DFT results

LaSc$_{3}$Cu$_{8}$ (P3m1); r2SCAN meta-GGA; interband ε2 (0.5 eV) 91; interband ε2 (0.75 eV) 57; interband ε2 (1 eV) 39; interband ε2 (1.25 eV) 30; interband ε2 (1.5 eV) 24; interband ε2 (2 eV) 15
Pu$_{2}$SbTe (P4/mmm); r2SCAN+rVV10; interband ε2 (0.5 eV) 20; interband ε2 (0.75 eV) 14; interband ε2 (1 eV) 14; interband ε2 (1.25 eV) 12; interband ε2 (1.5 eV) 10; interband ε2 (2 eV) 9.0
Ba$_{3}$CrN$_{3}$ (P6$_{3}$/m); r2SCAN meta-GGA; interband ε2 (0.5 eV) 0.23; interband ε2 (0.75 eV) 4.3; interband ε2 (1 eV) 5.6; interband ε2 (1.25 eV) 4.3; interband ε2 (1.5 eV) 3.0; interband ε2 (2 eV) 3.2
Pt$_{2}$AgAu (C2/m); r2SCAN meta-GGA; interband ε2 (0.5 eV) 64; interband ε2 (0.75 eV) 40; interband ε2 (1 eV) 29; interband ε2 (1.25 eV) 22; interband ε2 (1.5 eV) 18; interband ε2 (2 eV) 14
1T-MoS2 (P-3m1); r2SCAN+rVV10; interband ε2 (3 eV) 6.3; interband ε2 (5 eV) 12
ScZrAl$_{2}$ (Pmma); r2SCAN meta-GGA; interband ε2 (0.5 eV) 54; interband ε2 (0.75 eV) 36; interband ε2 (1 eV) 27; interband ε2 (1.25 eV) 25; interband ε2 (1.5 eV) 26; interband ε2 (2 eV) 21
Sc$_{3}$ZnAl$_{2}$ (P4/mmm); r2SCAN meta-GGA; interband ε2 (3 eV) 13; interband ε2 (5 eV) 6.4
Ta$_{2}$Pd$_{6}$Pt (C2/m); r2SCAN meta-GGA; interband ε2 (0.5 eV) 65; interband ε2 (0.75 eV) 47; interband ε2 (1 eV) 41; interband ε2 (1.25 eV) 34; interband ε2 (1.5 eV) 31; interband ε2 (2 eV) 25
SrMgGe$_{3}$ (Cmcm); r2SCAN meta-GGA; interband ε2 (0.5 eV) 34; interband ε2 (0.75 eV) 28; interband ε2 (1 eV) 15; interband ε2 (1.25 eV) 14; interband ε2 (1.5 eV) 17; interband ε2 (2 eV) 12
Sc$_{3}$AuAl$_{3}$Ge$_{2}$ (P$\bar{6}$2m); r2SCAN meta-GGA; interband ε2 (3 eV) 14; interband ε2 (5 eV) 8.9
Ca2Rh2CuSi3 (Amm2); r2SCAN meta-GGA; interband ε2 (3 eV) 8.8; interband ε2 (5 eV) 6.0
Ti$_{10}$PdSb$_{5}$ (I422); r2SCAN meta-GGA; interband ε2 (3 eV) 14; interband ε2 (5 eV) 9.9
Zr$_{2}$Pt$_{4}$AlSi$_{3}$ (P$\bar{4}$m2); r2SCAN meta-GGA; interband ε2 (0.5 eV) 45; interband ε2 (0.75 eV) 34; interband ε2 (1 eV) 27; interband ε2 (1.25 eV) 25; interband ε2 (1.5 eV) 23; interband ε2 (2 eV) 20
ScNiCuAl (F$\bar{4}$3m); r2SCAN meta-GGA; interband ε2 (0.5 eV) 60; interband ε2 (0.75 eV) 34; interband ε2 (1 eV) 40; interband ε2 (1.25 eV) 28; interband ε2 (1.5 eV) 15; interband ε2 (2 eV) 11
MgPt7As2 (I4/mmm); r2SCAN meta-GGA; interband ε2 (3 eV) 13; interband ε2 (5 eV) 7.2
Zr2NbGa (P4/mmm); r2SCAN meta-GGA; interband ε2 (3 eV) 20; interband ε2 (5 eV) 9.8
Ag$_{5}$ZnIn (P4/mmm); r2SCAN meta-GGA; interband ε2 (0.5 eV) 74; interband ε2 (0.75 eV) 26; interband ε2 (1 eV) 13; interband ε2 (1.25 eV) 5.9; interband ε2 (1.5 eV) 3.6; interband ε2 (2 eV) 3.6
Y2SnGe2 (P4/mbm); r2SCAN meta-GGA; interband ε2 (3 eV) 18; interband ε2 (5 eV) 9.2
TiPt$_{7}$ (I4/mmm); r2SCAN meta-GGA; interband ε2 (0.5 eV) 105; interband ε2 (0.75 eV) 97; interband ε2 (1 eV) 72; interband ε2 (1.25 eV) 60; interband ε2 (1.5 eV) 54; interband ε2 (2 eV) 31
YMg$_{4}$Rh$_{5}$ (P4/mmm); r2SCAN meta-GGA; interband ε2 (0.5 eV) 59; interband ε2 (0.75 eV) 32; interband ε2 (1 eV) 22; interband ε2 (1.25 eV) 14; interband ε2 (1.5 eV) 14; interband ε2 (2 eV) 13
Sc$_{6}$Ni$_{5}$ (Immm); r2SCAN meta-GGA; interband ε2 (0.5 eV) 112; interband ε2 (0.75 eV) 54; interband ε2 (1 eV) 29; interband ε2 (1.25 eV) 15; interband ε2 (1.5 eV) 11; interband ε2 (2 eV) 8.5
SrHfCu$_{10}$ (Pmmm); r2SCAN meta-GGA; interband ε2 (0.5 eV) 105; interband ε2 (0.75 eV) 70; interband ε2 (1 eV) 36; interband ε2 (1.25 eV) 19; interband ε2 (1.5 eV) 14; interband ε2 (2 eV) 10
Mg$_{3}$Ga$_{8}$ (Immm); r2SCAN meta-GGA; interband ε2 (0.5 eV) 44; interband ε2 (0.75 eV) 40; interband ε2 (1 eV) 37; interband ε2 (1.25 eV) 29; interband ε2 (1.5 eV) 29; interband ε2 (2 eV) 31
Ti$_{5}$Os$_{2}$ (R$\bar{3}$m); r2SCAN meta-GGA; interband ε2 (3 eV) 26; interband ε2 (5 eV) 14